According to r²SCAN+D3(BJ), neutral selenium on the tellurium site (site 2 of 3) in trigonal Ta₂Pt₂Se₅Te₃ [P3m1, trigonal] (36 atoms per supercell) has an electronic density of states near the Fermi level (within about 0.4 eV) of 0.389 states/eV per atom.
According to PET-OMAD-S (machine-learned potential), monoclinic Ga₈TaTe₇ [C2/m, monoclinic] (two solute atoms near each other) (remark: doubtful: it includes the strain energy of another functional's geometry) has a pair interaction energy (negative = attractive) of -3.528 eV.
According to HSE06, tetragonal Tl₂HgSiTe₄(001) [I-42m, tetragonal] (7.0 Å thin film) has a calculated Eg of 0.0 eV.
At the GGA-PBEsol level, tetragonal Mn₂FeAl₃(101) [P4/mmm, tetragonal] (10.8 Å thin film) shows an avg. NN distance rNN of 2.475 angstrom, a z_max − z_min of the slab's atomic positions of 9.869 angstrom and a minimum distance between any two atoms of 2.396 angstrom.
According to AM05, Rh substituting for Si in FeSi2 [P4/mmm] (1 in 16) has an electronic density of states near the Fermi level (within about 0.4 eV) of 0.433 states/eV per atom.
According to PET-OMat-S (machine-learned potential), a neutral tungsten-site vacancy (6-fold site) in rhombohedral V₈W₅ [R-3m, rhombohedral] (52-atom cell, V-rich growth conditions) has an energy of formation of 2.0 eV.
According to HSE06, tetragonal In₂AsBi(110) [I-42d, tetragonal] (4.6 Å thin film) has an IP of 5.0 eV.
According to r²SCAN, a neutral gallium-site vacancy (site 5 of 8) in rhombohedral Ga₄P₃As [R3m, rhombohedral] (pure-element reservoirs, 48-atom supercell) has an energy of formation of 4.8 eV.